First-principles data

r²SCAN molecular dynamics run on rearranged form of amorphous InGaZnO4 with OH, then modified (added HF: 3.4 per nm²), recoil ejection of Zn from the surface, kick along the outward normal to the Zn atom, which has 3 Zn-O and 1 Zn-F bonds to the surface and lies 1.29 Å below the highest atom, 1.16 nm² cell at 0 K (remark: not checked against measurements; may be off, as the trajectory didn't conserve energy well; a learned potential made the glass) finished: estimated final outward KE of escaped ZnF(OH) following a recoil of 10.38 eV = 0.35 eV